1. Zn2TeSe (space group P3m1), F on Se's site: hybrid DFT (HSE06) (+/-) transition level above the valence band 1.33 eV, (+/-) transition level below the conduction band 0.17 eV